Simulation summary

Calculations on the H interstitial near the amorphous HfO₂/monolayer MoS₂ interface (ML MoS₂, d = 0.4 Å from interface 2, coordinated by 1 O for q = +1 and by 1 Hf for q = -1) with r²SCAN+rVV10 (remark: one site in one model; one charge is only metastable; the same calculation in HSE06 missed its lab check) yield a CTL (+1/0) referenced to the VBM of single-layer MoS₂ of 3.75 eV and a CTL (+1/-1) referenced to the VBM of single-layer MoS₂ of 2.52 eV.
Calculations on a tungsten atom occupying a hafnium lattice site in o-HfO₂ (Pca2₁) (charge +1, spin 1/2, about C1 symmetry, nucleus: W with 7 O at 1.93 to 2.20 Å, part of the defect and with the most spin) with PBEsol on HSE06 geometries (remark: the electron may be partly the host's own) yield a ∫(ρ↑ − ρ↓) dV over the atom's Voronoi cell of 0.691 electrons.
Calculations on CH₃CH(CH₃)OH(a) → CH₃CH(CH₂)OH(a) + H(a) on Ru(0001) precovered with 1.3 2,3-dimethylbutadiene/nm² (1.59 nm² cell, dmbd: 2,3-dimethylbutadiene) with RPBE//rev-vdW-DF2 (remark: any barrier to entering the layer is left out) yield an apparent activation barrier, referenced to the gas-phase reactant of 1.27 eV.
Calculations on a Ga atom (neighbours O at 1.85, 1.86 and 1.87 Å; H at 1.62 Å; nearest metal Ga at 3.05 Å; 1.62 Å from the defect) at an O vacancy holding one H (charge +1; as H on metal; the missing O was bonded to 2 In and 2 Ga; nearest metals Ga at 1.9 Å, Ga at 2.2 Å, In at 2.4 Å, In at 2.4 Å and Zn at 3.5 Å) in amorphous In-Ga-Zn-O (In:Ga:Zn = 2:3:1) with LAK on r²SCAN geometries (remark: such values missed their lab check; a learned potential made the glass) yield a NQCC C_Q for Ga-71 of 8.5 MHz and an electric-field-gradient (EFG) asymmetry η of 0.40.
With RPBE//r²SCAN+rVV10, we obtain for the etch step *Zn + *OH + HF(g) + HF(g) → *Zn-F + HF(g) + H2O(g) (HF turning OH into H2O, with a second HF as the proton's relay) on wurtzite ZnO(0001) carrying 5.6 bridging OH groups per nm² (A_cell = 1.08 nm²) (remark: not checked against measurements; the polar slab has an unscreened field) an E_rxn (non-interacting products minus non-interacting reactants) of -0.49 eV and an energy of reaction for the most favourable site examined, with reactants and products at infinite separation of -0.58 eV.
With DFT (PBEsol), we obtain for polar orthorhombic (Pca21) HfO2 with Gd on 12.5% of the cation sites and F on 6.25% of the anion sites (stress-free, one quasi-random Hf28Gd4O60F4 cell, uniform polarization reversal with oxygen crossing the cation planes, through Pbcm) (remark: not checked against measurements) an energy barrier for polarization reversal of 152.4 meV per formula unit, an energy difference between the reversed and initial states at fixed dopant positions of 11.5 meV per formula unit and a spontaneous polarisation along c, taken as half the switched charge of 63.4 μC/cm2.
With RPBE//rev-vdW-DF2, we obtain for the reaction cyclo[C(CH2)CCHCHCH]* → cyclo[C(CH)CCHCHCH]* + H* on Si-terminated PtSi(011) (axes b < a < c) precovered with 15.8 Si per nm² (slab cell with a surface area of 1.58 nm²) (remark: not checked against measurements; the surface itself rearranges; the layer rearranges into a lower form than its reference; an adsorbed state may be short-lived; the search may have missed a lower arrangement of the layer) a reaction energy with each species adsorbed separately of 0.46 eV.
With r²SCAN+rVV10, we obtain for the reaction O-Si(OMe)3* + H2O → O-Si(OH)(OMe)2* + MeOH (co-reactant's ligand exchange; following O-H* + Si(OMe)4 → O-Si(OMe)3* + MeOH; the grafted Si is bonded to one O of the surface) on amorphous SiO₂ with 4.1×10¹⁴ OH/cm² (in-plane supercell area 1.45 nm²) (remark: one patch of a glass that a learned potential made) a R(Si-O) in the transition-state geometry, new bond of 1.83 Å, a distance between H and O at the transition state, the shorter of two bonds the reaction forms of 1.26 Å, a distance between H and O at the transition state, the longer of two bonds the reaction forms of 1.50 Å, a R(O-H) in the transition-state geometry, shorter of the two bonds broken of 1.02 Å, a TS bond length of the longer of the two O–H bonds that are cleaved of 1.16 Å and a transition-state interatomic distance of the Si–O bond broken in the reaction of 1.82 Å.
Calculations on B on Si's site next to F on O's site in HfSiO4 (I41/amd) (charge -1, spin 1/2, about Cs symmetry, nucleus: Hf with 7 O at 2.09 to 2.32 Å and 1 F at 2.18 Å, 3.39 Å from the atom with the most spin) with r²SCAN on HSE06 geometries (remark: this charge is never the stable one; the isotropic part lacks core polarization) yield a Hf-177 isotropic HFCC of 26.6 MHz and a ¹⁷⁷Hf anisotropic hyperfine parameter b (A∥ = a + 2b) of 1.14 MHz.
With r²SCAN with semicore states, we obtain for an O atom (bonded to 3 Ga at 1.85 to 1.92 Å) in amorphous Ga2O3 (defect-free, quenched sample 5) (remark: such values missed their lab check; a learned potential made the glass) a ¹⁷O quadrupolar coupling constant C_Q of 5.76 MHz.
With RPBE//rev-vdW-DF2, we obtain for the reaction W((CH3)3CN)2(N(CH3)2)2(g) + 9 H2(g) → W(s) + 2 N2(g) + 12 CH4(g) (remark: this method missed its lab check, putting depositions too far uphill) an electronic reaction energy ΔEr of -9.39 eV, a reaction free energy at 200 °C with each gas at 1 bar of -11.94 eV, a reaction free energy at 300 °C with each gas at 1 bar of -12.62 eV and a reaction free energy at 400 °C with each gas at 1 bar of -13.26 eV.
With r²SCAN+rVV10, we obtain for a self-standing CeO₂(100) film of 6 cationic layers derived from the bulk Fm-3m fluorite structure (1 added O (peroxo) per side per 29 Å² cell) (remark: not checked against measurements; rough) a triplet energy relative to the singlet of 1.8 eV.
With r2SCAN meta-GGA, we obtain for Pt on Zr's site in monoclinic ZrO2 (P21/c) (net spin 0 μB at charge -2 and 1 μB at charge -3) (remark: one charge is never the lowest (negative U); one charge would lose its carrier to a band; the host also self-traps holes; such barriers missed their lab check, and real ones can be far lower) a classical hole-capture energy barrier from the crossing of the configuration-coordinate curves, initial charge -3 of 1.67 eV.
With DD-RSH-CAM, we obtain for P on O's site in HfZrO4 (P-1) (an ordered alloy, on the 2i site with 1 Hf + 2 Zr + 1 O neighbours at a mean 2.20 Å) a shortest P–O bond length, q = +7 of 1.51 Å and a P off-site displacement, q = +7 of 2.17 Å.
Calculations on gaseous As(NH2)(OtBu)2 (name: aminobis(tert-butoxy)arsine) with PBE0-D3(BJ)//ωB97X-D3(BJ) (remark: not checked against measurements) yield a vertical ionization energy of 8.47 eV and an adiabatic ionization energy of 7.94 eV.
With r²SCAN + harmonic transition-state theory, we obtain for a silicon dangling bond back-bonded to three silicon atoms near the interface of SiO₂ with Si(001) (0.7 Å into the Si from interface 2, total charge +1, reaction: Si-H → bare Si + H in a nearby bond) (remark: one path at one site in one model; the products have a lower arrangement; only H's modes are counted; no tunnelling; the same calculation in HSE06 missed its lab check) a reverse H/D kinetic isotope effect at 125 °C of 2.2 and a reverse H/D kinetic isotope effect at 400 °C of 1.7.